Crystal & Space group & System & Functional & Remark & Result \\
\hline
wet-etch step in which H$_{3}$PO$_{4}$ in water breaks the Cd-Se bond of the CdSe cluster model Cd(OH)(H$_{2}$O)$_{2}$-SeH & - & direct reaction in 1 M etchant without forming an adduct, 3 extra explicit solvent waters & PBE0-D3(BJ)/SMD//B3LYP-D4 & this method missed its lab check; includes the metal's uptake of water; the metal may hold too few waters & Gibbs free energy of the reactant complex relative to the separated reactants at 25 °C -60.0 kJ mol⁻¹; Gibbs energy of the transition state relative to the separated reactants (2 Cd-O bonds form and Cd-Se breaks, 25 °C) -2.6 kJ/mol; G(product complex) − G(separated reactants) at 25 °C -14.2 kJ mol⁻¹ \\
reaction of RhCl(CO)$_{2}$ with HBr to form RhBr(CO)$_{2}$ and HCl in the gas phase & - & - & r2SCAN-D4//ωB97X-D3(BJ) & the same calculation in ωB97M-V missed its lab check on transition metals' reaction enthalpies & ΔH$_{r}$(T = 298 K) -16.3 kJ mol⁻¹ \\
aminated monoclinic HfO2(001), with 3.8 bridging NH2 and 3.8 bridging OH per nm² & - & C atom (in C4F5; bonded to 2 F and C; C-F 1.32 to 1.33 Å, C-C 1.34 Å) of reacted hexafluorobutadiene (split into C4F5 (on O) and F (on Hf)), coverage 0.95 per nm² & r2SCAN on r2SCAN+rVV10 geometries & the surface is metastable, as it has a lower form; other products may be lower & Bader charge on C in the ground state 1.06 e; Bader charge on core-ionised C, counting the hole's positive charge 0.22 e; adsorbate's uptake of Bader electrons in response to core ionisation (overstates the charge transfer) 0.26 \\
single Ti_Co defect in the first atomic layer of CoSi$_{2}$(110) (Co/Si termination) & - & - & rev-vdW-DF2 & - & height of Ti relative to the top atomic plane of the clean surface 0.70 Å; Ti off-centering distance 0.70 Å; distance between Ti and the closest Si atom 2.56 Å; Bader net atomic charge Q(Ti) 1.06 e; maximum host-atom displacement 0.22 Å \\
amorphous In-Ga-Zn oxide (In:Ga:Zn = 2:1:3) & - & Zn atom (bonded to 4 O; 3.98 Å from the defect) (the lower in coupling of 2 such) at an O vacancy (charge +2; the missing O was bonded to 3 In and 1 Zn; nearest metals In at 2.2 Å, Zn at 2.4 Å, In at 2.4 Å, In at 2.5 Å and Zn at 2.8 Å) & r²SCAN & such values missed their lab check; a learned potential made the glass & ⁶⁷Zn quadrupolar coupling constant C_Q 21.6 MHz; asymmetry parameter of the nuclear quadrupole interaction 0.83 \\
InAs & F-43m, cubic & [100] tensile test at a constant confining pressure of 8 GPa, other stresses relaxed, stress and strain measured from the hydrostatically compressed state & r²SCAN & - & ε$_{trans}$ along [010] at ε$_{axial}$ = +15% -5.3 %; ε$_{trans}$ along [010] at ε$_{axial}$ = +17.5% -6.1 % \\
SiO2 on Si(110) & - & Si atom (bonded to 1 H at 1.70 Å and 4 Si at 2.34 to 2.52 Å; bonded to the added H; 7.0 Å into the Si from the interface) at interstitial H (charge -1; 8.4 Å into the Si from the interface) in a stack & PBEsol ΔSCF on HSE06 geometries & atoms' shifts narrowly missed their lab check; one small model of the interface; the frozen core made Si's shifts 12% too large in test molecules & ΔBE(Si 2p) vs. the interior mean of defect-free Si -0.41 eV; Si 2p ΔBE (initial-state part, ref. mean BE inside the Si without the defect) -0.44 eV; final-state relaxation part of the Si 2p chemical shift vs. the average line inside defect-free silicon 0.03 eV \\
amorphous In-Ga oxide (In:Ga = 2:1) & - & Ga atom (neighbours O at 1.84, 1.86, 1.87 and 2.18 Å; H at 2.05 Å; nearest metal Ga at 2.89 Å; 1.92 Å from the defect) at an O vacancy holding one H (charge 0; as H on metal; the missing O was bonded to 2 In and 2 Ga; nearest metals Ga at 1.9 Å, Ga at 2.1 Å, In at 2.2 Å, In at 2.6 Å and Ga at 3.4 Å) & r²SCAN & not checked against measurements; a learned potential made the glass; the structure isn't a minimum in HSE06; it may ionize in a larger cell; this method's Ga and In couplings were 30 to 70% too small in two measured radicals; the isotropic part lacks core polarization; this form is never the stable one in HSE06 & ⁶⁹Ga isotropic hyperfine coupling constant 316 MHz; principal ⁶⁹Ga hyperfine coupling constant of smallest magnitude 300 MHz; ⁶⁹Ga hyperfine tensor eigenvalue of second-largest magnitude 301 MHz; largest-magnitude ⁶⁹Ga A-tensor principal component 346 MHz \\
the reaction Ti(CH3)Cl* → Ti(CH3)* + Cl* on Al-terminated Al3Ti(110) precovered with 5.7 Al(CH3) per nm² & - & 1.4 nm² cell & rev-vdW-DF2 & this method missed its lab check on clean surfaces' barriers; an adsorbed state may be short-lived; the layer has a lower arrangement that the search missed; the barrier may be too high, as the path starts above the reactants' lowest state; the layer rearranges into a higher form than its reference, and a lower one may exist; the search may have missed a lower arrangement of the layer & E$_{a}$,rev (from separately adsorbed products) 0.70 eV \\
WC & P-6m2, hexagonal & lanthanum at the tungsten position (La$_\text{W}$) & RPBE on r2SCAN geometries & not checked against measurements; may not be converged with the cell's size & heat of solution of lanthanum (references: bulk La and bulk W) 6.82 eV \\
an SnS-type monolayer of PbGeS2 (Ge and S above, Pb and S below) & - & in a form with the polar displacement along the diagonal, on its own relaxed lattice & LDA & not checked against measurements & energy difference ΔE relative to the polar phase 16.64 meV per 4-atom cell \\
Cu & Fm-3m, cubic & substitutional Ni-P pair (both on Cu sites), 2.29 Å pair in a 108-site cell, parent sites 2.53 Å apart, 4 host atoms common to both first shells & r²SCAN & - & shortest P-Cu interatomic distance 2.49 Å; off-center displacement of P 0.14 Å \\
non-crystalline In–Ga–Zn oxide with [In]:[Ga]:[Zn] = 1:3:2 & - & O atom (bonded to 2 Ga and 2 Zn; 3.08 Å from the defect) at interstitial H (charge +1; as a hydroxyl; nearest metals Ga at 2.3 Å, Zn at 2.4 Å, Zn at 2.5 Å, Zn at 2.7 Å and Ga at 2.9 Å) & HSE06 on r2SCAN geometries & such values missed their lab check; a learned potential made the glass; includes a lasting rearrangement of the glass & ¹⁷O quadrupole coupling constant (C_Q) -3.12 MHz \\
GaAs & F-43m & Au on Ga's site at the perfect screw dislocation, Burgers vector 1/2⟨110⟩, line along ⟨110⟩, core structure: glide set, reconstructed with a double period, one defect per 16.0 Å of line & HSE06 on r2SCAN geometries & not checked against measurements & equilibrium charge state q at the dislocation core for E$_{F}$ = E$_{VBM}$ + E$_{g}$/2 0.00 e; lowest-formation-energy charge state in the bulk crystal, E$_{F}$ at midgap -1 e; core-site defect level (+2/0) above bulk E$_{v}$ 0.26 eV; core-site defect level (0/-1) above bulk E$_{v}$ 0.70 eV; core-site defect level (-1/-2) above bulk E$_{v}$ 1.11 eV; Fermi level above the bulk VBM at which the defect in the bulk changes between charge states +1 and 0 0.02 eV \\
AlN(10-10) slab whose top Al atoms each carry one NH$_{2}$ and whose top N atoms each carry one H & - & reaction NH2* + H2O2 → OOH* + NH3 (surface group's replacement), simulation cell of area 0.93 nm² & transition-state theory on rev-vdW-DF2//r2SCAN+rVV10 & not checked against measurements; other bonds change too & log10 of the gas-surface reaction rate per available site (s⁻¹) at a reactant partial pressure of 1 Torr and 100 °C -0.3; log10 of the gas-surface reaction rate per available site (s⁻¹) at a reactant partial pressure of 1 Torr and 200 °C -0.1; log10 of the gas-surface reaction rate per available site (s⁻¹) at a reactant partial pressure of 1 Torr and 300 °C 0.0; log10 of the gas-surface reaction rate per available site (s⁻¹) at a reactant partial pressure of 1 Torr and 400 °C 0.1; common logarithm of the rate coefficient in s⁻¹ for reaction from the adsorbed state at T = 100 °C 1.7; common logarithm of the rate coefficient in s⁻¹ for reaction from the adsorbed state at T = 200 °C 3.9 \\
Ru & P6$_{3}$/mmc, hexagonal & interstitial-interstitial H–N complex, 96-site supercell, H–N distance 4.26 Å, no shared host neighbors, H coordinated by 6 Ru and N by 6 Ru & r²SCAN & not checked against measurements & E$_{bind}$ (> 0 attractive, < 0 repulsive) 0.009 eV \\
SiH$_{2}$I$_{2}$* → SiHI$_{2}$* + H* step on IrSi(011) with Si termination, axes b < a < c, and 5.1 F per nm² preadsorbed & - & A = 1.57 nm² & r2SCAN+rVV10//rev-vdW-DF2 & the same calculation in rev-vdW-DF2 missed its lab check on clean surfaces' barriers; any barrier to entering the layer is left out; the saddle is mainly another motion than the bond's breaking & transition-state energy referenced to the vapor-phase reactant -0.92 eV \\
bare Al(111) & - & ordered monolayer of the carboxylic acid C9H18O2 (R-COOH → RCOO* + ½ H2, R = octyl), 3.63 molecules per nm², 1 per cell & r2SCAN+rVV10 on rev-vdW-DF2 geometries & this kind of calculation missed its lab check; such changes were mostly too negative; a thicker slab binds a little more weakly & work-function modification Δϕ due to the coating -1.62 eV \\
cubic Sc2O3 & Ia-3 & N on O's site, net spin 1 μB at charge +2 and 0 μB at charge +1 & HSE06 & such values missed their lab check & full width at half maximum of the emission band at 0 K for electron capture at charge +2 0.66 eV \\
the aqueous cleavage of the In-O bond of In(OH)2(H2O)-OGa(OH)2(H2O) (a cluster model of an oxide of In, Ga, Zn or Sn, such as IGZO or ITO) by HF with H3O⁺ & - & 3 further explicit waters, etchant at 1 mol/L, its parts already together, a path on which the metal first binds the new group & r2SCAN-D4/SMD//B3LYP-D4 & this method missed its lab check; the metal has fewer neighbors than in many solids, so may react far more easily than its film; the metal may hold too few waters; ωB97M-V's barriers on metals are below measured ones; forms with a further bridge, which can be much lower, were left out & Gibbs free energy of activation ΔG‡ at 25 °C for the greatest climb from the reactants or any previously reached minimum 43.9 kJ mol⁻¹; per-bond log10 TST rate (rate in s⁻¹) for 1 M preassociated etchant at T = 25 °C 5.1 \\
diffusion of the pair of substitutional P and a vacancy on Ni sites along the Σ5 (210)[001] symmetric tilt grain boundary in CsCl-type NiAl & - & - & r²SCAN & not checked against measurements; the defect's lowest form includes an antisite, and might come apart & segregation energy referenced to the identical defect in bulk NiAl (negative values favor segregation) -1.73 eV \\
decomposition (CH3)2NNH2* → N(CH3)2* + NH2* at 1.9 (EtCp) nm⁻² precoverage on Rh(111) & - & simulation cell of 1.57 nm² in the surface plane & rev-vdW-DF2 & this method missed its lab check on clean surfaces' barriers; the clean surface's cell may differ in width & difference in gas-referenced transition-state energy between the covered and clean surfaces (covered − clean) 0.44 eV \\
ScAl & Pm-3m, cubic & - & RPBE on rescaled r2SCAN geometries & not checked against measurements & area-normalized bulk ballistic conductance G$_{bal}$/A along [1-21] at 300 K 0.384 ×10¹⁵ S/m² \\
4H-SiC & P63mc & O on C's site next to Si on C's site, in its lowest form at each charge & DD-r2SCAN & its two charges lie on unlike sites or axes; not checked against measurements & (+2/0) CTL above the VBM 1.71 eV; pressure coefficient of the (+2/0) transition level relative to the valence band maximum 7 meV/GPa; d[E$_{C}$ − ε(+2/0)]/dP -4 meV/GPa \\
alpha-AlF$_{3}$ & - & selenium at the fluorine position (Se$_\text{F}$) & HSE06 & not checked against measurements & zero-phonon transition energy for hole capture by the q = -1 defect 6.73 eV; Franck–Condon shift for hole capture at charge -1 1.51 eV; mean phonon energy of the q → q + 1 hole-capture transition with q = -1 67 meV; lower bound on the HR factor for hole capture at charge -1 22.4; classical barrier for nonradiative hole capture in charge state -1 4.52 eV; emission peak energy for radiative hole capture in charge state -1 5.22 eV \\
reaction Ni(dmap)2* → Ni(CH3N(CH3)CHCH(CH3)O)(dmap)* + H* on Ni/Si-terminated NiSi(111) precovered with 1.3 dmap per nm² & - & 1.54 nm² cell, dmap: 1-dimethylamino-2-propoxide & rev-vdW-DF2 & this method missed its lab check on clean surfaces' barriers; further bonds break past the saddle & energy barrier for the surface reaction from the adsorbed initial state 1.66 eV; transition-state energy referenced to the vapor-phase reactant -2.62 eV \\
perovskite SrZrO$_{3}$ with 1 Y substituting for Zr and 1 H interstitial per 8 formula units & - & most favorable arrangement found, P1 symmetry, no external stress & HSE06 on r2SCAN+rVV10 geometries & not checked against measurements & calculated bandgap 5.2 eV \\
α-cristobalite SiO$_{2}$(101) with a single-silanol density of 4.9 nm⁻² & - & band of the symmetric Si-C stretch of CH3 bonded to Si (mixed with the symmetric Si-O stretch of O bonded to two Si; one mode per cell) at the reacting site before the step O-SiMe3* + SiH2Cl2 → O-SiH2Cl* + SiMe3Cl (earlier: SiMe3(NMe2) binds at O-H and loses NMe2 as HNMe2), simulation cell of 1.6 nm² & r2SCAN+rVV10 & less sure, as it couples to atoms that were held & weight of the assigned motion in the band 72 % \\
indium zinc oxide (amorphous, 1 In per 5 Zn) & - & O atom (neighbours Zn at 2.04 Å (which has 4 O), Zn at 2.06 Å (4 O), Zn at 2.07 Å (4 O), In at 2.36 Å (6 O), In at 2.52 Å (6 O)), quenched, defect-free, sample ID 5, 1 eV broadening applied, energy calibrant: measured ZnO peak & r2SCAN with a full core hole & such values missed their lab check; a learned potential made the glass & O K-edge absorption threshold (taken at a cross-section of 0.25 Mb) 531.71 eV; spectral centroid E$_{c}$ of the oxygen K-edge absorption in the range 528 to 548 eV 538.04 eV; O K-edge XAS peak position (1st of 2 peaks) 533.4 eV; energy of the 2nd of 2 peaks in the O K-edge XANES 537.4 eV \\
(111)-oriented germanium in which every top surface atom carries one H atom & - & etch step (*Ge)SiH2Cl + HF(g) → *GeH + SiH2ClF(g) (HF breaking the last Si-Ge back bond), in-plane cell area of 1.25 nm² & r2SCAN+rVV10 & its k-points omit Γ, so the gap may be too wide & vacuum-aligned lowest unoccupied level of the product slab, free of gaseous products -3.20 eV \\
antipolar Pbca HfO$_{2}$ with a cation-site La fraction of 6.25% and O-site vacancy fractions of 1.56% compensating plus 1.56% uncompensated & - & zero stress, one Hf$_{30}$La$_{2}$O$_{62}$ special quasirandom structure (SQS) & PBEsol & not checked against measurements & calculated bandgap (counting any defect levels) 0.4 eV \\
Pt(MeCp)Me3 adsorbed on bare W(110) & - & coverage 0.88 per nm², intact & r2SCAN+rVV10 & partly dissociated, with a bond stretched by over 18%; at best metastable, as a reacted form is lower in r2SCAN+rVV10 & deformation energy of the substrate 0.41 eV; ΔE$_{int}$ of the deformed adsorbate and slab -10.44 eV \\